Calculations on a (110)-oriented surface of cubic Hg27S26Br [F-43m, No. 216] with DFT-r2SCAN yield a surface energy of 0.24 J/m².

Calculations on a (210)-oriented surface of orthorhombic TiVP [Pnma, No. 62] with DFT-r2SCAN yield a surface energy of 2.15 J/m².